Simulation summary

According to DFT (PBEsol), ordered Hf0.5Zr1.5GeN (#156) (fixed HfZr3Sn2N2 cell) has a resistivity ρ at 300 K of 26 micro-ohm cm.
At the r²SCAN-L level, V2Pd (P4/nmm) (at 6 GPa) shows an average DOS within approximately ±0.2 eV of the Fermi level of 0.883 states/eV per atom.
According to PET-OMAD-S (machine-learned potential), ordered HgSe0.375Te0.625 (#156) has an elastic modulus C44 of 10.24 GPa, a Poisson's ratio (Hill) of 0.375, a polycrystalline longitudinal sound velocity of 2.720 km s⁻¹, a vt (polycrystal) of 1.215 km s⁻¹ and a Debye temperature from elastic wave velocities of 128.0 K.
At the optB88-vdW level, C2Cs2MgO6 (#166) (remark: doubtful: it relaxed to a cell whose proportions differ from the given one's by over 8%) shows an atomic volume of 15 Å3/atom.
At the PET-OMat-S (machine-learned potential) level, TaV3Mo4 (Pmmm) shows an atomic volume of 15 Å3/atom.
According to r²SCAN+rVV10, As4CaMg5 (#164) (biaxially strained by -1.5% in the (10-10) plane) has an energy difference ΔE with respect to the unstrained lattice of 3.389 meV atom⁻¹ and a half-trace of the in-plane stress tensor (compression negative) of -1.683 GPa.
At the PET-OMAD-S (machine-learned potential) level, Al2S2Se (#109) shows a K0 of 29 GPa.
At the hybrid DFT (HSE06) level, Li2SiF6 (lithium hexafluorosilicate) (#162) shows a calculated VBM–CBM gap of 11.2 eV.
According to vdW-DF-C09, AlCu2Ni (#216) (fixed PtCu2Al cell) has a net magnetization of 0.0 μB/atom.
According to PET-MAD-S 1.6 (machine-learned potential), PRuSe (#14) (P = 9 GPa) has an atomic volume of 16 Å3/atom.
According to r²SCAN+D3(BJ), Hf2SSe5Sn (#8) (+3% [010] uniaxial strain, lateral dimensions fixed) has a lowest zone-center optical phonon frequency (negative if imaginary) of 46.65 cm-1.
At the hybrid DFT (HSE06) level, TaNi5 (Cmmm) shows a calculated VBM–CBM gap of 0.0 eV.
At the hybrid DFT (HSE06) level, Pd2Sb2YZr (#164) shows a calculated VBM–CBM gap of 0.0 eV.
At the MS0 level, CsLaSe2 (#164) shows a formation energy per atom of -1.9 eV per atom.
At the hybrid DFT (HSE06) level, B2 AuMg (Pm-3m) shows a formation energy per atom of -0.6 eV per atom.
According to WC, BaMg2O3 (#71) has a formation energy per atom of -2.9 eV per atom.
According to HISS, BrH2I3Tl2 (#42) (biaxially strained by +0.5% in the (001) plane) (remark: without LO-TO splitting) has a highest phonon wavenumber at q = 0 (without LO–TO splitting) of 1814 cm-1.
At the HSE06+D3 level, MoO8WZr (#156) shows a calculated VBM–CBM gap of 4.8 eV.
At the r²SCAN0 level, ordered Al1.5Ga0.5SiO5 (#34) shows a calculated VBM–CBM gap of 7.6 eV.
At the N12 level, InPbTi6 (#200) shows a formation energy per atom of -0.1 eV per atom.
According to PBEsol+DMFT, L21 Co2GeMn has a largest long-lived d-shell local moment in the paramagnetic state of 3.405 μB and a max. d-shell μ_inst of 3.584 μB.
According to DFT-LDA, ordered In0.25Al0.75P0.75As0.25 (#25) (biaxially strained by -0.75% in the (001) plane) has an atomic volume of 22 Å3/atom.
At the DFT (PBEsol) level, B5N2P2Sb (#160) (remark: doubtful) shows an average DOS within approximately ±0.2 eV of the Fermi level of 0.135 states/eV per atom.
At the rVV10 level, HfZrSn2S8 (Cm) shows a formation energy per atom of -1.1 eV per atom.
At the LDA (VWN) level, ClK2ORb (#127) shows an electron effective mass m* of 0.36 m0.
According to r²SCAN+SOC, MnSiZn (#129) (remark: not the ground state) has a net magnetization of 0.7 μB/atom.
At the DFT (r2SCAN) level, rutile iridium oxide (uniaxially strained by -1% along [110]) shows a mean strain normal to the load axis of 0.170 %.
At the hybrid DFT (HSE06) level, AlGaSSe2TeZn (#1) shows a calculated VBM–CBM gap of 2.7 eV.
According to r²SCAN+rVV10+SOC, CdPb4S5 (#79) has an atomic volume of 25 Å3/atom.
According to MS-PBEl, MoNb2Ti (#35) (fixed Nb2WMo cell) has an average DOS within approximately ±0.2 eV of the Fermi level of 1.277 states/eV per atom and an average vF of 3.469 10⁵ m/s.
According to MACE-MPA-0 (machine-learned potential), Cu3InSb (#187) has a formation energy per atom of 0.1 eV per atom.
According to DFT (PBEsol), Br2CdCl2K2 (#139) (remark: doubtful) has a directional harmonic mean hole mass ⟨1/mh*⟩⁻¹ of 1.553 m0.